First-principles data

Formula  Case  Theory  Remark  abs(E<sub>vac</sub>(top face) − E<sub>vac</sub>(bottom face)) [eV]
freestanding (100)-oriented antipolar Pbca Hf<sub>0.5</sub>Zr<sub>0.5</sub>O<sub>2</sub> thin film with a thickness of 6 cation layers  indices based on a 10.0 × 5.2 × 5.1 Å unit cell, layered Hf/Zr ordering, 2 adsorbed NH<sub>3</sub> per face, 27 Å² surface cell  PBEsol on r2SCAN+rVV10 geometries  not checked against measurements; sensitive to the arrangement of H  0.00